DFT results

compound; case; method; remark; result
conversion of Si(OH)2(NH2)2 and H2O to NH3 and Si(OH)3(NH2) in an aqueous medium; in pure water, 1 M undissociated molecules, continuum solvation only; LC-ωPBE-D3(BJ)/SMD//B3LYP-D4; checked against only a few measurements; Gibbs energy of reaction at 25 °C -44.7 kJ/mol
conversion of CH3C(O)OOH and Ge(OH)2(GeH3)2 to CH3COOH and Ge(OH)2(GeH3)(OGeH3) in an aqueous medium; in pure water, 1 M undissociated molecules, continuum solvation only; r²SCAN-D4/SMD//B3LYP-D4; checked against only a few measurements; Gibbs energy of reaction at 25 °C -367.1 kJ/mol
conversion of H2O and SiH(OH)2(NHSiH3) to SiH3(NH2) and SiH(OH)3 in an aqueous medium; in pure water, 1 M undissociated molecules, continuum solvation only; DLPNO-CCSD(T)/CBS//B3LYP-D4 plus ωB97M-V/SMD solvation; checked against only a few measurements; Gibbs energy of reaction at 25 °C -36.0 kJ/mol
aqueous reaction between Si(OH)(NH2)2(N(SiH3)2) and H2O yielding Si(OH)2(NH2)2 plus SiH3(NHSiH3); in pure water, 1 M undissociated molecules, continuum solvation only; PBE0-D3(BJ)/SMD//B3LYP-D4; checked against only a few measurements; Gibbs energy of reaction at 25 °C -36.3 kJ/mol
reaction of Ge(OH)3(OGe(OH)3) with NH2OH in water to yield Ge(OH)3(ONH2) and Ge(OH)4; in pure water, 1 M undissociated molecules, continuum solvation only; LC-ωPBE-D3(BJ)/SMD//B3LYP-D4; checked against only a few measurements; Gibbs energy of reaction at 25 °C 8.6 kJ/mol
conversion of Br2 and InCl2(SbH2)(H2O) to SbH2Br and InBrCl2(H2O) in an aqueous medium; in pure water, 1 M undissociated molecules, continuum solvation only; r²SCAN-D4/SMD//B3LYP-D4; checked against only a few measurements; Gibbs energy of reaction at 25 °C -214.4 kJ/mol
the aqueous reaction H2O2 + GeH2(GeH3)2 → H2O + GeH2(GeH3)(OGeH3); undissociated molecules at 1 mol/L in pure water, no explicit solvent; PBE0-D3(BJ)/SMD//B3LYP-D4; checked against only a few measurements; Gibbs energy of reaction at 25 °C -325.2 kJ/mol
the aqueous reaction H2O + GeH(OH)2(SiH3) → H2 + Ge(OH)3(SiH3); undissociated molecules at 1 mol/L in pure water, no explicit solvent; DLPNO-CCSD(T)/CBS//B3LYP-D4 plus ωB97M-V/SMD solvation; checked against only a few measurements; Gibbs energy of reaction at 25 °C -22.8 kJ/mol
conversion of Si(NH2)(NHSiH3)3 and H2O to NH3 and Si(OH)(NHSiH3)3 in an aqueous medium; in pure water, 1 M undissociated molecules, continuum solvation only; PBE0-D3(BJ)/SMD//B3LYP-D4; checked against only a few measurements; Gibbs energy of reaction at 25 °C -47.7 kJ/mol
conversion of Br2 and Ga(OH)2(PH2)(H2O) to PH2Br and GaBr(OH)2(H2O) in an aqueous medium; in pure water, 1 M undissociated molecules, continuum solvation only; ωB97M-V/SMD//B3LYP-D4; checked against only a few measurements; "Gibbs energy of reaction at 25 °C -206.9 kJ/mol; electronic energy of reaction -206.7 kJ/mol"
the aqueous reaction CH3COOH + SiF3(NHSiH3) → SiF3(OC(O)(CH3)) + SiH3(NH2); undissociated molecules at 1 mol/L in pure water, no explicit solvent; PBE0-D3(BJ)/SMD//B3LYP-D4; checked against only a few measurements; Gibbs energy of reaction at 25 °C 13.4 kJ/mol
conversion of HCl and Ge(OH)3(NH2) to NH3 and GeCl(OH)3 in an aqueous medium; in pure water, 1 M undissociated molecules, continuum solvation only; r²SCAN-D4/SMD//B3LYP-D4; checked against only a few measurements; Gibbs energy of reaction at 25 °C -53.7 kJ/mol
conversion of CH3C(O)OOH and SiH(OH)(SiH3)2 to CH3COOH and SiH(OH)(SiH3)(OSiH3) in an aqueous medium; in pure water, 1 M undissociated molecules, continuum solvation only; LC-ωPBE-D3(BJ)/SMD//B3LYP-D4; checked against only a few measurements; Gibbs energy of reaction at 25 °C -520.6 kJ/mol
aqueous reaction H2O + H12N4O2Si4 (SMILES O[Si]1(O)N[SiH2]N[SiH2]N[SiH2]N1) → Si(OH)3(NHSiH2NHSiH2NHSiH2NH2); in pure water, 1 M undissociated molecules, continuum solvation only; LC-ωPBE-D3(BJ)/SMD//B3LYP-D4; checked against only a few measurements; Gibbs energy of reaction at 25 °C -12.3 kJ/mol
conversion of Br2 and Al(OH)2(SbH2)(H2O) to SbH2Br and AlBr(OH)2(H2O) in an aqueous medium; in pure water, 1 M undissociated molecules, continuum solvation only; ωB97M-V/SMD//B3LYP-D4; checked against only a few measurements; "Gibbs energy of reaction at 25 °C -310.8 kJ/mol; electronic energy of reaction -312.0 kJ/mol"
conversion of HF and Zr(OH)3(OZrF3) to ZrF4 and Zr(OH)4 in an aqueous medium; in pure water, 1 M undissociated molecules, continuum solvation only; ωB97M-V/C-PCM//B3LYP-D4; checked against only a few measurements; Gibbs energy of reaction at 25 °C -22.2 kJ/mol
conversion of HF and GeH(OH)(GeH3)2 to H2O and GeHF(GeH3)2 in an aqueous medium; in pure water, 1 M undissociated molecules, continuum solvation only; PBE0-D3(BJ)/SMD//B3LYP-D4; "checked against only a few measurements; the continuum hydrates HF too weakly"; Gibbs energy of reaction at 25 °C -30.3 kJ/mol
conversion of HF and GeH(SiH3)3 to GeHF(SiH3)2 and SiH4 in an aqueous medium; in pure water, 1 M undissociated molecules, continuum solvation only; LC-ωPBE-D3(BJ)/SMD//B3LYP-D4; "checked against only a few measurements; the continuum hydrates HF too weakly"; Gibbs energy of reaction at 25 °C -14.5 kJ/mol
aqueous transformation of the reactants H2O2 and Al(OH)2(OAl(OH)2(H2O))(H2O) into the products Al(OH)2(OOH)(H2O) and Al(OH)3(H2O); in pure water, 1 M undissociated molecules, continuum solvation only; r²SCAN-D4/SMD//B3LYP-D4; checked against only a few measurements; Gibbs energy of reaction at 25 °C 56.1 kJ/mol
conversion of Si(OH)2(OSiH3)(CH2CH3) and HF to SiF(OH)2(CH2CH3) and SiH3(OH) in an aqueous medium; in pure water, 1 M undissociated molecules, continuum solvation only; r²SCAN-D4/SMD//B3LYP-D4; "checked against only a few measurements; the continuum hydrates HF too weakly"; Gibbs energy of reaction at 25 °C -34.6 kJ/mol
reaction of Zr(OH)3(OZrF(OH)2) with HCl in water to yield ZrFCl(OH)2 and Zr(OH)4; in pure water, 1 M undissociated molecules, continuum solvation only; LC-ωPBE-D3(BJ)/SMD//B3LYP-D4; checked against only a few measurements; Gibbs energy of reaction at 25 °C -26.6 kJ/mol
conversion of Si(CH3)2(OSiH3)2 and H2O to Si(OH)(CH3)2(OSiH3) and SiH3(OH) in an aqueous medium; in pure water, 1 M undissociated molecules, continuum solvation only; ωB97M-V/SMD//B3LYP-D4; checked against only a few measurements; "Gibbs energy of reaction at 25 °C 7.5 kJ/mol; electronic energy of reaction 20.8 kJ/mol"
the aqueous reaction H3PO4 + In(OH)2(OGa(OH)2(H2O))(H2O) → P(O)(OH)2(OGa(OH)2(H2O)) + In(OH)3(H2O); undissociated molecules at 1 mol/L in pure water, no explicit solvent; ωB97M-V/C-PCM//B3LYP-D4; checked against only a few measurements; Gibbs energy of reaction at 25 °C 1.2 kJ/mol
aqueous transformation of the reactants HF and Ga(OH)2(OGaF2(H2O))(H2O) into the products GaF3(H2O) and Ga(OH)3(H2O); in pure water, 1 M undissociated molecules, continuum solvation only; PBE0-D3(BJ)/SMD//B3LYP-D4; "checked against only a few measurements; the continuum hydrates HF too weakly"; Gibbs energy of reaction at 25 °C 10.3 kJ/mol